According to N12, VPd3 (space group Pm-3m) (spins up-up-down-down) has a density of states within about 0.4 eV of the Fermi level of 1.233 states/eV per atom, a largest spin moment on one atom of 1.162 μB and an energy relative to the parallel start of 63.02 meV per V atom.

According to r²SCAN, Hf2CN4 (space group P-3m1) (+2% biaxial strain in the (0001) plane) has a volume of 12.6 Å³/atom.

At the optPBE-vdW level, Zr₆NiSe₂ (space group P6̄2m, #189) shows a volume of 19.8 Å³/atom.

According to revTPSS, In3GaTe4 (space group Pmmm) has a density of states within about 0.2 eV of the Fermi level of 0.446 states/eV per atom.

According to rev-vdW-DF2, LiFeI₄ (space group P2/m, #10) (AFM, alternating (001) planes) has a density of states within about 0.4 eV of the Fermi level of 0.881 states/eV per atom.

According to SCAN, SrCuMnGe₂ (space group I4̄m2, #119) has a calculated band gap of 0.00 eV.

According to optPBE-vdW, C₅₂H₃₂N₆ (space group P1̄, #2) (pressurized to 1.5 GPa) has a calculated band gap of 1.37 eV.

At the PBEsol level, cobalt digermanide (CoGe₂) (space group Cmce, #64) shows a density of states within about 0.4 eV of the Fermi level of 0.443 states/eV per atom, a shear modulus (Hill average) of 75.77 GPa, a Young's modulus (Hill average) of 194.0 GPa, a Poisson's ratio (Hill average) of 0.280, a longitudinal speed of sound in a polycrystal of 5.547 km/s and a transverse speed of sound in a polycrystal of 3.065 km/s.